When an O atom (neighbours Zn at 1.87 Å (which has 4 O), Zn at 1.94 Å (4 O), In at 2.03 Å (5 O)) in amorphous InGaZnO4 quenched at 270 K/ps (defect-free, melt-quenched sample 3, broadened by 1 eV, energy scale aligned to the experimental peak of ZnO) is calculated with LAK with a full core hole on r2SCAN geometries (remark: such values missed their lab check; a learned potential made the glass), the onset of the O K-edge absorption (where the cross-section reaches 0.25 Mb) is 531.38 eV, the centroid of the O K-edge absorption (over 528 to 548 eV) is 538.38 eV, the peak energy of the O K-edge absorption (1st of 3 peaks) is 533.9 eV, the peak energy of the O K-edge absorption (2nd of 3 peaks) is 536.1 eV and the peak energy of the O K-edge absorption (3rd of 3 peaks) is 538.9 eV.